DFT results

formula	space group	method	result
monoclinic HoICl₂	C2/m	r2SCAN+rVV10	principal EFG component V_zz at the I site -14.2 ×10²¹ V/m²; asymmetry parameter of the electric field gradient at I 0.09; magnitude of the I quadrupole coupling constant 237 MHz; highest I NQR frequency 71.0 MHz; principal EFG component V_zz at the Cl site -3.88 ×10²¹ V/m²; asymmetry parameter of the electric field gradient at Cl 0.56
trigonal ordered Rb₀.₅K₀.₅TlTe	P3̄m1	r2SCAN+rVV10	principal EFG component V_zz at the Rb site 3.86 ×10²¹ V/m²; asymmetry parameter of the electric field gradient at Rb 0.00; magnitude of the Rb quadrupole coupling constant 12.4 MHz; highest Rb NQR frequency 6.22 MHz; principal EFG component V_zz at the K site 1.75 ×10²¹ V/m²; asymmetry parameter of the electric field gradient at K 0.00
tetragonal V₅Cr₄Fe	P4/mmm	r²SCAN	principal EFG component V_zz at the Fe site -2.75 ×10²¹ V/m²; asymmetry parameter of the electric field gradient at Fe 0.00
orthorhombic BaYAuTe₂S	Cmcm	r2SCAN+rVV10	principal EFG component V_zz at the Te site 23.2 ×10²¹ V/m²; asymmetry parameter of the electric field gradient at Te 0.04; principal EFG component V_zz at the S site 6.93 ×10²¹ V/m²; asymmetry parameter of the electric field gradient at S 0.68; magnitude of the S quadrupole coupling constant 11.6 MHz; highest S NQR frequency 6.25 MHz